r2SCAN predicts that a neutral ruthenium vacancy (V(Ru)) in NiRu2Y3 (space group P4/mmm, No. 123) (calculated in a cell of 24 atoms) has an average outward breathing displacement of the defect's nearest neighbours of 0.013 Å and a greatest distance moved by any host atom of 0.069 Å. PET-OMAD-S (machine-learned potential) predicts that Cu2HgS2SiTe2 (space group Fmm2, No. 42) has a cell volume per atom of 23.0 A^3/atom. TASK gives CaCoGe2Pd (1 0 0) (space group I-4m2, No. 119) (d_slab = 6.1 Å) a N(E) within ~0.2 eV of EF of 0.501 states/eV per atom and a spin polarization ratio near the Fermi energy of -16.16 %. r2SCAN gives Ce2OS3 (space group Pn-3m, No. 224) a hole effective mass mh* harmonically averaged over directions of 0.920 mₑ.